Formula & Space group & Theory & Result & experiment \\
\hline
epsilon-Ni3N & - & r2SCAN & mass density 8.22 g/cm3; cohesive energy of the solid 4.66 eV per atom; DOS at E_F 0.528 per eV per atom & Ni3N (hexagonal, P6322): density = 7.66 g/cm³ \\
Al3FeY3Si2 & P-62m & r2SCAN & mass density 4.44 g/cm3; energy relative to the most stable decomposition products 6 meV atom⁻¹; cohesive energy of the solid 4.78 eV per atom; DOS at E_F 0.17 per eV per atom & - \\
PbTl5Si3 & C2/c & r2SCAN & mass density 8.95 g/cm3; energy relative to the most stable decomposition products 39 meV atom⁻¹; cohesive energy of the solid 2.99 eV per atom; DOS at E_F 0.32 per eV per atom & - \\
Ta3AlN6 & Pna21 & r2SCAN & mass density 9.37 g/cm3; energy relative to the most stable decomposition products 98 meV atom⁻¹; cohesive energy of the solid 6.87 eV per atom & - \\